Computed values

We ran DFT-PBEsol on ScRhAu2 (space group P4/mmm) (-3% uniaxial strain along [110]) (remark: doubtful) and found that its strain-induced change in total energy is 9.080 meV atom⁻¹.
When Rb4Au4Se2TeS (space group Imm2) (at 6 GPa) is calculated with DFT-PBEsol, the one-third of the trace of the high-frequency dielectric tensor is 6.583 and the polarization-averaged long-wavelength refractive index is 2.566.
We ran hybrid DFT (HSE06) on Rh₂HfLa (space group P4/mmm) (remark: without LO-TO splitting) and found that its top zone-centre optical mode is 173 cm-1.
We ran vdW-DF-C09 on BaMg4Ge3 (space group P4/mmm) and found that its calculated E_gap is 0.0 eV.
In experiments on unstrained MnNiO3 (ilmenite, R-3), the saturation moment per atom is 0.14 μB (approximate, per formula unit). When ilmenite-type MnNiO3 (space group R-3) (-1% biaxial strain in the (0001) plane) is calculated with ωB97X, the magnetization M is 0.2 μB/atom.
When A15 AuTa₃ (space group Pm3̄n) (biaxially strained by -1% in the (001) plane) is calculated with EAM (force field) (remark: without LO-TO splitting), the top zone-centre optical mode is 206 cm-1.
We ran DFT (r2SCAN) on ordered Cd₀.₇₅Mg₀.₂₅Se (space group R3m) and found that its softest optical mode frequency at q = 0 (negative if unstable) is 28.51 cm-1.
We ran DFT (r2SCAN) on RhSrGe₂Si (space group I4mm) and found that its product of resistivity and electron mean free path along the c direction is 13.22 10⁻¹⁶ Ω m².
We ran DFT (r2SCAN) on ZrOTe (space group P4/nmm) and found that its D_calc is 6.289 g/cm³, its mean NN distance is 2.484 Å, its cell parameter a is 3.658 Å, its c-axis lattice parameter is 9.268 Å and its ⟨d⟩ from the Te site to its 13 NNs is 3.432 Å.
We ran DFT-PBEsol on BaCaBi2O4I2 (space group Amm2) and found that its V/N is 23 A^3/atom.
When magnesium nitride (Mg₃N₂) (space group P6₃/mmc) (biaxially strained by -2.25% in the (0001) plane) is calculated with SG4, the V/N is 12 A^3/atom.
When PtAl4Si (space group P4/mmm) is calculated with PET-OMat-S (machine-learned potential), the B_0 is 91 GPa.
When Zn₃V (space group Fm3̄m) is calculated with HISS, the magnetization M is 0.6 μB/atom.
When Al₂GaInP₂Sb₂ (space group P2) is calculated with revTPSS, the conduction-band effective mass is 0.12 m₀.
We ran TM on ScNb2Zn6 (space group P6/mmm) and found that its V/N is 15 A^3/atom.
When ordered Mg₀.₂Zn₀.₈O (space group I4̄m2) is calculated with PET-MAD-S 1.6 (machine-learned potential), the softest optical mode frequency at q = 0 (negative if unstable) is 90.66 cm-1, the Tr(κ_L)/3 at 300 K is 35.42 W/m·K, the in-plane (⊥ c) lattice thermal conductivity at 300 K is 40.28 W/m·K and the directionally averaged lattice thermal conductivity at 300 K without isotope scattering is 38.57 W/m·K.